DFT results

InAl3P4 (space group P-43m), Cd on In's site, an ordered alloy
functional: DFT-HSE06
remark: this charge state isn't settled
distance from the Cd atom to its nearest neighbour, P (charge +1): 2.50 Å
displacement of the Cd atom from the lattice site (charge +1): 0.08 Å